First-principles data

Calculations on sphalerite ZnTe (+0.75% (001) biaxial strain) with DFT-PBEsol yield a strain energy of 0.565 meV atom⁻¹ and an average in-plane stress (tensile positive) of 0.486 GPa.
Calculations on La2S3 in Pnma (+1.5% biaxial strain in the (001) plane) with PET-OMat-S (machine-learned potential) yield a strain energy of 3.987 meV atom⁻¹ and an average in-plane stress (tensile positive) of 1.660 GPa.
With DFT-PBEsol, we obtain for HfGeSi4N8 in Pm (+1.2% biaxial strain in the (001) plane) a strain energy of 3.564 meV atom⁻¹ and an average in-plane stress (tensile positive) of 4.016 GPa.
Calculations on MgCd2ZnO4 in Pm (+1.8% shear strain between [100] and [010]) with MACE-MPA-0 (machine-learned potential) yield a strain energy of 0.375 meV atom⁻¹ and a shear component of the stress tensor of 0.462 GPa.
With DFT-PBE, we obtain for SrHfO3 in P4/mbm (-3% biaxial strain in the (110) plane) a strain energy of 31.18 meV atom⁻¹ and an average in-plane stress (tensile positive) of -12.66 GPa.
With rigid-ion Morse (force field), we obtain for tetragonal BaSr2Sn3O9 in P4/mmm ((001) biaxial strain, ε_∥ = +1.6%, ε_⊥ = 0) a strain energy of 7.660 meV atom⁻¹ and an average in-plane stress (tensile positive) of 5.372 GPa.
Calculations on MgZnO2 in R3m (+2.4% biaxial strain in the (0001) plane, other dimensions held) with PET-OMat-S (machine-learned potential) yield a strain energy of 12.33 meV atom⁻¹ and an average in-plane stress (tensile positive) of 6.344 GPa.
With DFT (LDA), we obtain for a sheet of Si3H (in-plane strain: +2%, biaxial) a strain energy of 7.923 meV atom⁻¹ and an average in-plane stress σ_2D (+ tensile, − compressive) of 4.135 N/m.
With DFT (LDA), we obtain for monoclinic SnSiO4 in C2 (under uniaxial strain of +1.6% in the [010] direction) a strain energy of 0.355 meV atom⁻¹ and a uniaxial tensile stress (negative in compression) of 0.438 GPa.
Calculations on orthorhombic TiWO5 in Pmn2_1 (-2.4% (001) biaxial strain) with PET-OMAD-S (machine-learned potential) yield a strain energy of 13.31 meV atom⁻¹ and an average in-plane stress (tensile positive) of -6.953 GPa.
With DFT-PBEsol, we obtain for HfZr3N4 in P-6m2 (-2.25% biaxial strain in the (0001) plane, other dimensions held) a strain energy of 26.49 meV atom⁻¹ and an average in-plane stress (tensile positive) of -16.44 GPa.
With DFT-PBEsol, we obtain for monoclinic GeSiO4 in P2 (uniaxial ε_[001] = -1.5%, ε_⊥ = 0) a strain energy of 0.583 meV atom⁻¹ and a uniaxial tensile stress (negative in compression) of -0.985 GPa.
With MACE-MPA-0 (machine-learned potential), we obtain for a sheet of In4Te2SeS (uniaxial strain of -1.5% parallel to the shortest primitive vector) a strain energy of 1.030 meV atom⁻¹ and a 2D uniaxial stress σ (positive in tension) of -0.585 N/m.
Calculations on rock-salt CdS (+1.5% (001) biaxial strain) with DFT-PBEsol yield a strain energy of 3.657 meV atom⁻¹ and an average in-plane stress (tensile positive) of 2.137 GPa.
With SevenNet-0 (machine-learned potential), we obtain for tetragonal NdSb in I4/mmm (shear strain of +1.5% between the [100] and [001] directions) a strain energy of 0.272 meV atom⁻¹ and a shear component of the stress tensor of 0.176 GPa.
Calculations on cubic SnTe2 in Fd-3m (-1.5% (001) biaxial strain) with DFT (LDA) (remark: doubtful) yield a strain energy of 1.988 meV atom⁻¹.
Calculations on antifluorite Mg2Sn in Fm-3m (shear strain of +1.5% between the [001] and [110] directions) with PET-OMAD-S (machine-learned potential) yield a strain energy of 0.456 meV atom⁻¹ and a shear component of the stress tensor of 0.376 GPa.
With EAM (force field), we obtain for hcp Re in P63/mmc (+1.5% biaxial strain in the (0001) plane, other dimensions held) a strain energy of 18.44 meV atom⁻¹ and an average in-plane stress (tensile positive) of 13.06 GPa.
Calculations on trigonal Ba2SrTi3O9 in P3m1 (-0.75% (001) biaxial strain) with DFT-PBE yield a strain energy of 0.686 meV atom⁻¹ and an average in-plane stress (tensile positive) of -1.384 GPa.
With PET-OMat-S (machine-learned potential), we obtain for PbSi5 in C2/m (+1% biaxial strain in the (010) plane) a strain energy of 1.955 meV atom⁻¹ and an average in-plane stress (tensile positive) of 1.335 GPa.
Calculations on hexagonal MoCo9 in P-6m2 (-1.6% (0001) biaxial strain) with EAM (force field) yield a strain energy of 6.218 meV atom⁻¹ and an average in-plane stress (tensile positive) of -5.527 GPa.
With MACE-MPA-0 (machine-learned potential), we obtain for orthorhombic Cr2ZrTiN4 in Pmm2 (under uniaxial strain of +0.5% in the [010] direction) a strain energy of 0.242 meV atom⁻¹ and a uniaxial tensile stress (negative in compression) of 1.596 GPa.
Calculations on monoclinic Ge4SSe2Te in Pm ((001) biaxial strain, ε_∥ = +1%, ε_⊥ = 0) with rev-vdW-DF2 yield a strain energy of 1.231 meV atom⁻¹ and an average in-plane stress (tensile positive) of 0.900 GPa.
With PBE+D3(BJ), we obtain for trigonal GaAlNP in P3m1 ((0001) biaxial strain, ε_∥ = +1.6%, ε_⊥ = 0) a strain energy of 6.009 meV atom⁻¹ and an average in-plane stress (tensile positive) of 3.906 GPa.